formula & space group & case & method & remark & highest-frequency Γ mode without LO–TO splitting [cm^-1] \\
\hline
ScLaYAg & P4mm & - & PET-OMat-S (machine-learned potential) & without LO-TO splitting & 154 \\
Pb$_4$SSe$_2$Te & R3m & under biaxial strain of +3% in the (11$\bar{2}$0) plane, other dimensions fixed & DFT-PBEsol & without LO-TO splitting & 186 \\
SnIn$_2$CaO$_6$ & R3 & - & DFT-r2SCAN & without LO-TO splitting & 617 \\
NH4At & Imm2 & - & DFT-PBEsol & without LO-TO splitting & 3260 \\
Rh3CoGa2 & P-3m1 & - & DFT-HSE06 & without LO-TO splitting & 245 \\
AlCo$_3$Y$_2$ & R$\bar{3}$m & - & PET-OMat-S (machine-learned potential) & without LO-TO splitting & 356 \\
HfP$_2$O$_6$F$_2$ & P$\bar{3}$m1 & - & rVV10 & without LO-TO splitting & 1108 \\
NiIrYP$_2$ & I$\bar{4}$m2 & - & DFT-HSE06 & without LO-TO splitting & 414 \\